K₂DyCO₇P (P2₁/m)
functional: r²SCAN
closest C–O contact distance: 1.25 Å
closest P–O contact distance: 1.54 Å
closest Dy–O contact distance: 2.25 Å
closest K–O contact distance: 2.59 Å

ordered Rb₀.₃₇₅K₀.₅Li₀.₁₂₅Cl (C2/m)
functional: r²SCAN+rVV10
closest Li–Cl contact distance: 2.82 Å
closest K–Cl contact distance: 3.06 Å
closest Rb–Cl contact distance: 3.18 Å

C₅H₅AgN₂O₄ (C2/c)
functional: r²SCAN+rVV10
closest N–H contact distance: 1.02 Å
closest C–H contact distance: 1.08 Å
closest O–N contact distance: 1.24 Å
closest C–O contact distance: 1.28 Å
closest Ag–O contact distance: 2.28 Å

OsTlOCl₄ (C2/m)
functional: r²SCAN+rVV10
closest Os–O contact distance: 1.86 Å
closest Os–Cl contact distance: 2.33 Å
closest Tl–Cl contact distance: 3.14 Å